SiO2 (space group C2/c), V substituting for Si (site 2 of 2), 1 in 18; MS1 (remark: doubtful); theoretical max. energy gap near EF 2.656 eV; vs expt.: undoped SiO2 (amorphous, fused silica): band gap = 8.7 eV
Ba2EuReO6 (space group Fm-3m), (110) surface, 8.9 Å film; hybrid DFT (HSE06) (remark: not the ground state); valence band maximum below the vacuum level 3.58 eV
Ni5Ru3Si12 (space group C222); DFT (r2SCAN); density of electronic states g(E) within roughly 0.4 eV on either side of the Fermi level 0.453 states/eV per atom
lithium indium gallium sulfide (Li₂InGaS₄) (space group I4̄), Sn substitutional on In (SnIn), on 1 of 4 sublattice sites; PET-OMat-S+D3(BJ) (machine-learned potential); substitutional energy 0.95 eV